Simulation summary

## bare, unpassivated amorphous InGaZnO4, In atom (bonded to 2 C and N, and to O of the surface) of intact adsorbed (3-dimethylaminopropyl)dimethylindium, areal coverage of 0.86 per square nanometer
r²SCAN ΔSCF on r²SCAN+rVV10 geometries results
remark: not checked against measurements; one small patch, and a learned potential made the glass; partly dissociated, with a bond stretched by over 18%; at best metastable, as a reacted form is lower
core-level In 3d5/2 binding-energy shift (relative to In bonded to 3 C and N in gaseous InMe2(dmp)): 1.64 eV
initial-state part of the In 3d5/2 shift (relative to In bonded to 3 C and N in gaseous InMe2(dmp)): 2.47 eV
final-state (screening) part of the In 3d5/2 shift (relative to In bonded to 3 C and N in gaseous InMe2(dmp)): -0.83 eV

## amorphous SiO2 surface bearing 4.1 OH groups per nm², reaction O-H* + HfCp(NMe2)3 → O-Hf(C5H5)(NMe2)2* + HNMe2 (HfCp(NMe2)3 = (cyclopentadienyl)tris(dimethylamido)hafnium) at a full inhibitor layer of trimethoxy(propyl)silane (bound by Si(nPr)(OMe)3 + H* → SiC5H13O2* + CH4O; 2.8 per nm²), less one molecule per cell,, at a gas pressure of 10 Pa, in a 1.45 nm² simulation cell
transition-state theory on ωB97M-V//r²SCAN+rVV10 results
remark: not checked against measurements; from a constrained structure, not a true saddle; one patch of a glass that a learned potential made; the slab has a lower form; the top may be a constrained point on the way into the layer; with estimated vibrations
Arrhenius activation energy at 250 °C, relative to the adsorbed state: 1.00 eV
log10[k(250 °C)/s⁻¹] for the adsorbed precursor state reacting: 0.6
log10 of the probability of reaction per gas-surface collision at 250 °C: -9.5

## Pd3Pb in Pm-3m
PBEsol + Boltzmann transport with electron-phonon scattering results
remark: the same calculation in r2SCAN missed its lab check
phonon contribution to the electrical resistivity at 295 K: 32.9 μΩ·cm
EMFP at 295 K (ρλ product / phonon-limited resistivity): 21.4 nm

## bare (0001) face of ruthenium, reaction HfCp(NMe2)3 → C11H22HfN3* + H* (by C-H scission; HfCp(NMe2)3 = (cyclopentadienyl)tris(dimethylamido)hafnium) at a full inhibitor layer of benzotriazole (bound by benzotriazole → C6H5N3*; 1.9 per nm²), less one molecule per cell,, 1.57 nm² surface unit cell
rev-vdW-DF2//r²SCAN+rVV10 results
remark: not checked against measurements; a spectator ligand has slipped on or left its metal
transition-state energy relative to the separated reactants: -0.74 eV
surface reaction barrier starting from the adsorbed state: 0.43 eV
shift of the transition-state energy by the inhibitor, inhibited less uninhibited surface, each at its best site: 1.59 eV

## gaseous Ni(OH)2⁺, cation of: dihydroxonickel
ωB97M-V//ωB97X-D3(BJ) results
GS spin multiplicity: 4

## decomposition of adsorbed Rh(CO)2 to adsorbed Rh(CO) and adsorbed CO on the Rh(111) surface
optB88-vdW//rev-vdW-DF2 results
remark: this method puts whole depositions too far uphill
ΔE_rxn (species adsorbed separately): 0.13 eV

## gas-phase dissociative ionization e⁻ + Mo(cod)(CO)3 → Mo(CO)3 + cod⁺ + 2 e⁻, cod: 1,5-cyclooctadiene
B2GP-PLYP-D3(BJ)//ωB97X-D3(BJ) results
remark: not checked against measurements
thermochemical threshold Eth(0 K): 11.09 eV

## non-crystalline MoO3 bearing 4.1 surface OH per nm² as a stand-in for the native oxide of Mo metal in comparison with non-crystalline HfO2 bearing 6.7 surface OH per nm², initial uptake of tetrakis(tert-butoxo)hafnium with no inhibitor, precursor supplied at 10 Pa
transition-state theory on r²SCAN+rVV10 (no better than guessing on published processes) results
remark: this method missed its lab check on sticking probabilities; first steps on ideal surfaces, not a film's selectivity; one patch of a glass that a learned potential made; this approach missed its lab check on selectivity; uptake on oxidised Mo may be too high
log10 of the uptake rate on oxidised Mo over that on HfO2 at 150 °C: 0.0
log10 of the uptake rate on oxidised Mo over that on HfO2 at 250 °C: 0.0
log10 of the uptake rate on oxidised Mo over that on HfO2 at 350 °C: 0.0

## cubic Si in Fd-3m, O on an interstitial site at the 90° Lomer dislocation, Burgers vector 1/2⟨110⟩, line along ⟨110⟩, glide plane (001), core structure: 5/7 ring, one defect per 15.4 Å of line
DFT-r2SCAN results
remark: this method missed its lab check; the crystal between the cell's cores is strongly sheared
Eb to the dislocation (Eb > 0 attractive), EF − E_VBM = 0.21 eV: 1.50 eV
Eb to the dislocation (Eb > 0 attractive), EF − E_VBM = 0.54 eV: 1.50 eV

## NbGa3 in I4/mmm, r2SCAN structure
r²SCAN + spin-orbit coupling + Boltzmann transport with a constant relaxation time results
remark: the same calculation in r2SCAN missed its lab check on Hall coefficients for a constant mean free path
ordinary low-field Hall coefficient RH for B ∥ a at 295 K (negative for electrons): -30.9 ×10⁻¹⁰ m³/C
low-field ordinary Hall coefficient RH at 295 K for B ∥ c: 68.1 ×10⁻¹⁰ m³/C
orientation-averaged normal Hall coefficient at 295 K (low field, negative for n-type conduction): 2.08 ×10⁻¹⁰ m³/C

## cation-codoped polar orthorhombic ZrO2 containing In (3.12% of cation sites) and Nb (3.12% of cation sites), 0 GPa, one Zr30InNbO64 quasirandom supercell, spatially uniform +P to −P switching, tetragonal pathway
DFT-PBEsol results
remark: not checked against measurements
ΔEsw (switching barrier): 39.0 meV per formula unit
total energy change on polarization reversal with the dopant configuration frozen: -0.7 meV per formula unit
spontaneous polarization Ps (half the switched charge along c): 54.2 μC/cm2

## gaseous RuH2(PF3)4, 10 Pa in 100 Pa of N2
unimolecular rate theory on r²SCAN-D4//PBE0-D3(BJ) results
remark: the same calculation in ωB97M-V missed its lab check on main-group rates
decadic logarithm of the maximum total rate coefficient for single-step unimolecular decomposition in s⁻¹ at 100 °C: -4.9
decadic logarithm of the maximum total rate coefficient for single-step unimolecular decomposition in s⁻¹ at 200 °C: -0.4
decadic logarithm of the maximum total rate coefficient for single-step unimolecular decomposition in s⁻¹ at 300 °C: 2.6
decadic logarithm of the maximum total rate coefficient for single-step unimolecular decomposition in s⁻¹ at 400 °C: 4.7
conservative (lower-bound) decomposition temperature, total one-step unimolecular rate of 0.01 s⁻¹: 160 °C